Computed values

When monoclinic TaMo₃S₆Se₂ (space group Pm, no. 6) (+2% biaxial strain in the (001) plane, other dimensions held) is calculated with optB88-vdW (remark: doubtful), the DOS within ~0.4 eV of E_F is 0.244 states/eV per atom.
When trigonal potassium aluminium molybdate (space group P3̄m1, no. 164) is calculated with PBEsol, the computed smallest direct gap is 3.944 eV.
We ran LDA on HfTaB2 (space group P4/mmm) and found that its V/N is 12.4 A^3/atom.
When trigonal PdNiIn₂Sn₄ (space group P3̄m1, no. 164) is calculated with SevenNet-l3i5 (machine-learned potential), the E_form is -0.21 eV/atom.